DFT results

crystal; symmetry; method; remark; hole eff. mass (directional harmonic avg.) [mₑ]
triclinic LiAgSc2Se3Te; P1; vdW-DF-cx; doubtful; 1.969